DFT results

Compound; System; Method; Remark; Base-10 logarithm of the Arrhenius A factor for reaction from the adsorbed precursor state in s⁻¹ at 250 °C; Base-10 logarithm of the unimolecular rate constant from the adsorbed state in s⁻¹ at 250 °C
amorphous SiO2 with 4.1×10¹⁴ OH/cm²; "reaction [C2H3O2]* + Hf(OtBu)4 → OtBu* + [C2H3O2]Hf(OtBu)3 (Hf(OtBu)4 = tetrakis(tert-butoxo)hafnium) at a full inhibitor layer of acetic acid (bound by AcOH + OH* → C2H3O2* + H2O; 3.4 per nm²), less one molecule per cell,, surface cell area 1.45 nm², p = 10 Pa"; transition-state theory on r2SCAN+rVV10; "not checked against measurements; one patch of a glass that a learned potential made; the slab has a lower form; with estimated vibrations"; 13.1; 4.3
Ru(0001) (clean surface); "reaction [C4H9S]* + Ru(EtCp)(dmpd) → dmpd* + [C4H9S]Ru(EtCp) (Ru(EtCp)(dmpd) = (2,4-dimethylpentadienyl)(ethylcyclopentadienyl)ruthenium) at a full inhibitor layer of butanethiol (bound by BuSH → C4H9S* + ½ H2; 5.7 per nm²), surface cell area 1.57 nm², p = 10 Pa"; transition-state theory on r2SCAN+rVV10; "not checked against measurements; from a constrained structure, not a true saddle; with estimated vibrations"; 14.0; -52.7